Simulation summary

Task: estimate the PBEsol result for hexagonal CsTiBr$_{3}$ [P6$_{3}$/mmc] (remark: doubtful).
Answer: spin polarization ratio near the Fermi energy 80.09 % and largest local spin magnetic moment μ$_{spin}$ 1.052 Bohr magnetons

Q: What does PBEsol give for TiPt2 [Cmmm]?
A: The spin polarization ratio near the Fermi energy is 21.03 %, the G$_{H}$ is 106.2 GPa, the modulus of elasticity (Hill average) is 278.2 GPa, the Hill-averaged Poisson ratio is 0.310, the v$_{L}$ (polycrystal) is 4.869 km s⁻¹ and the transverse sound velocity v$_{t}$ of the polycrystalline aggregate is 2.554 km s⁻¹.

Task: estimate the PBEsol result for rhombohedral Ba$_{2}$LaIrO$_{6}$ [R$\bar{3}$] (on the lattice of Ba2LaTaO6) (remark: doubtful).
Answer: spin polarization ratio near the Fermi energy -79.10 % and largest local spin magnetic moment μ$_{spin}$ 1.128 Bohr magnetons